Computed values

When an O atom (bonded to 2 In and 1 Ga; 3.97 Å from the defect) at an O vacancy (charge 0; the missing O was bonded to 3 In and 1 Ga; nearest metals In at 1.9 Å, In at 2.0 Å, In at 2.5 Å, Ga at 2.5 Å and Ga at 2.9 Å) in amorphous-phase InGaZnO4 is calculated with HSE06 on r²SCAN geometries (remark: such values missed their lab check; a learned potential made the glass), the quadrupole coupling C_Q of ¹⁷O is 5.38 MHz.